Computed values

* Cs4AtCl3 (Cmmm): DFT-r2SCAN r2SCAN gap without the coupling 4.27 eV
* gehlenite dicalcium aluminosilicate: DFT-r2SCAN r2SCAN gap without the coupling 5.08 eV [lab value: optical gap = 5.74 eV (tetragonal, powder, host absorption edge, undoped, diffuse reflectance)]
* Rb2Li14Hf3O14 (Immm): DFT-r2SCAN r2SCAN gap without the coupling 5.41 eV
* CsTlSiSe3 (P-1): DFT-r2SCAN r2SCAN gap without the coupling 2.26 eV
* Ca<sub>2</sub>GeS<sub>4</sub> (P2<sub>1</sub>): DFT-r2SCAN r2SCAN gap without the coupling 2.85 eV
* Tl<sub>2</sub>RaBr<sub>8</sub> (C2/m): DFT-r2SCAN r2SCAN gap without the coupling 1.76 eV
* HfZrGe2O8 (I-4m2): DFT-r2SCAN r2SCAN gap without the coupling 5.10 eV
* Cs<sub>5</sub>AgPoO<sub>2</sub> (P4/mmm): DFT-r2SCAN r2SCAN gap without the coupling 1.33 eV
* Cu2Mg3Si4O14 (C2/c): DFT-r2SCAN r2SCAN gap without the coupling 0.74 eV
* BiMgGaS4 (Imma): DFT-r2SCAN r2SCAN gap without the coupling 0.25 eV
* In3ZrCl7 (Cm): DFT-r2SCAN r2SCAN gap without the coupling 2.01 eV
* Mg7SBr12 (R-3): DFT-r2SCAN r2SCAN gap without the coupling 4.74 eV
* tungsten dinitride (Fd-3m): DFT-r2SCAN r2SCAN gap without the coupling 0.96 eV
* LiScPdSn (F-43m): DFT-r2SCAN r2SCAN gap without the coupling 0.48 eV
* K<sub>2</sub>AcIO<sub>6</sub> (Fm-3m): DFT-r2SCAN r2SCAN gap without the coupling 3.42 eV
* Rb₂TiI₄F₂ (C2/m): DFT-r2SCAN r2SCAN gap without the coupling 1.00 eV
* Li13P4N10Cl3 (Fm-3m): DFT-r2SCAN r2SCAN gap without the coupling 4.22 eV
* KBC<sub>4</sub>O<sub>8</sub> (Cmcm): DFT-r2SCAN r2SCAN gap without the coupling 4.00 eV
* Rb<sub>2</sub>TlAcF<sub>8</sub> (P2/m): DFT-r2SCAN r2SCAN gap without the coupling 3.84 eV
* caesium guanidinate (Pnma): DFT-r2SCAN r2SCAN gap without the coupling 4.76 eV
* C<sub>5</sub>H<sub>6</sub>F<sub>6</sub>O<sub>2</sub> (P1): DFT-r2SCAN r2SCAN gap without the coupling 6.36 eV
* YAl3Cl12 (P3112): DFT-r2SCAN r2SCAN gap without the coupling 4.57 eV
* GeOSe (P2<sub>1</sub>/c): DFT-r2SCAN r2SCAN gap without the coupling 2.33 eV
* AgHgPS<sub>3</sub> (Cc): DFT-r2SCAN r2SCAN gap without the coupling 1.43 eV
* HgZnTe<sub>2</sub> (Pmc2<sub>1</sub>): DFT-r2SCAN r2SCAN gap without the coupling 0.58 eV
* KNaCeCl<sub>6</sub> (P-31c): DFT-r2SCAN r2SCAN gap without the coupling 1.94 eV
* CaGeSeO<sub>6</sub> (P312): DFT-r2SCAN r2SCAN gap without the coupling 3.59 eV
* Y(CN2)F (Cmcm): DFT-r2SCAN r2SCAN gap without the coupling 3.29 eV
* C<sub>16</sub>H<sub>12</sub>O<sub>5</sub>S (P-1): DFT-r2SCAN r2SCAN gap without the coupling 2.75 eV
* K3AgSe2 (R-3c): DFT-r2SCAN r2SCAN gap without the coupling 2.47 eV
* NaSrAuSe<sub>2</sub> (P2/c): DFT-r2SCAN r2SCAN gap without the coupling 2.50 eV
* Zn<sub>4</sub>(P<sub>2</sub>S<sub>6</sub>)<sub>3</sub> (C2/m): DFT-r2SCAN r2SCAN gap without the coupling 1.99 eV